When Sn2GeSiO8 [Cmmm] (+1.5% uniaxial strain along [010], other dimensions held) is calculated with DFT-PBEsol (remark: doubtful: the differences between the cells may be largely numerical noise or rounding), the hole eff. mass (directional harmonic avg.) is 1.416 m_e.

When rhombohedral yttrium orthoaluminate [R32, rhombohedral] (under uniaxial strain of -3% in the [0001] direction, other dimensions fixed) is calculated with SCAN (remark: doubtful), the hole eff. mass (directional harmonic avg.) is 1.711 m_e.

When rhombohedral Mg2S4SeZn3 [R3m, rhombohedral] ((0001)-plane biaxial strain: +4.5%) is calculated with DFT-PBEsol, the hole eff. mass (directional harmonic avg.) is 0.500 m_e, the strain energy per atom is 29.11 meV/atom and the mean biaxial stress (tension positive) is 4.713 GPa.

We ran GFN1-xTB (tight binding) on orthorhombic B2NP [Pmm2, orthorhombic] (under 1 GPa) (remark: doubtful) and found that its hole eff. mass (directional harmonic avg.) is 0.663 m_e.

When orthorhombic GeO8Si2Sn [Imm2, orthorhombic] ((010)-plane biaxial strain: +1%) is calculated with DFT-PBEsol, the hole eff. mass (directional harmonic avg.) is 1.294 m_e, the strain energy per atom is 3.987 meV/atom and the mean biaxial stress (tension positive) is 6.667 GPa.

We ran rev-vdW-DF2 on PbCaSn2O6 [P4/mmm] (remark: doubtful) and found that its hole eff. mass (directional harmonic avg.) is 1.820 m_e.

We ran GFN1-xTB (tight binding) on a free-standing 2D crystal of Mo4SSe7 (biaxial strain ε_∥ = +1%) and found that its hole eff. mass (directional harmonic avg.) is 1.782 m_e, its strain energy per atom is 1.907 meV/atom and its mean normal membrane stress (tension positive) is 0.933 N/m.

We ran DFT-PBE on monoclinic Ge2HfO8Zr [C2/m, monoclinic] (+1% [010] uniaxial strain) and found that its hole eff. mass (directional harmonic avg.) is 1.753 m_e, its strain energy per atom is 1.059 meV/atom and its applied uniaxial stress (σ > 0 for tension) is 3.130 GPa.

When trigonal Be5Cd3Hg3S12Zn [P31m, trigonal] ((0001)-plane biaxial strain: -4.5%) is calculated with DFT-PBE, the hole eff. mass (directional harmonic avg.) is 0.293 m_e, the strain energy per atom is 29.09 meV/atom and the mean biaxial stress (tension positive) is -5.266 GPa.

We ran DFT-PBEsol on trigonal CaO12PbSb4 [P-31m, trigonal] (remark: doubtful) and found that its hole eff. mass (directional harmonic avg.) is 2.815 m_e.

We ran DFT-r2SCAN on trigonal titania [P3221, trigonal] ((11-20)-plane biaxial strain: +1.2%) (remark: doubtful) and found that its hole eff. mass (directional harmonic avg.) is 1.714 m_e. As measured, unstrained TiO2 (anatase, I41/amd) has a hole mass of 0.8 m_e.

When tetragonal F4GaTl [I-4m2, tetragonal] is calculated with DFT-PBE, the hole eff. mass (directional harmonic avg.) is 1.525 m_e, the modulus of rigidity (Hill average) is 5.21 GPa, the Hill-averaged Young's modulus is 14.33 GPa, the C11 is 33.14 GPa and the C12 is 17.54 GPa.

We ran DFT-r2SCAN on rhombohedral GaInO4Zn [R3m, rhombohedral] (remark: doubtful) and found that its hole eff. mass (directional harmonic avg.) is 1.186 m_e.

We ran DFT-PBE on monoclinic scandium tantalate [P21/c, monoclinic] and found that its hole eff. mass (directional harmonic avg.) is 1.394 m_e.

We ran DFT (LDA) on monoclinic CdCl4Ni [C2/m, monoclinic] and found that its hole eff. mass (directional harmonic avg.) is 1.235 m_e, its modulus of rigidity (Hill average) is 16.68 GPa, its Hill-averaged Young's modulus is 43.32 GPa, its largest single-site spin moment (m_max) is 1.375 μB and its Poisson's ratio from the Hill-averaged bulk and shear moduli is 0.299.

We ran DFT (LDA) on Na2CdSe2 [Ibam] (on the lattice of Na2ZnSe2) and found that its hole eff. mass (directional harmonic avg.) is 0.385 m_e.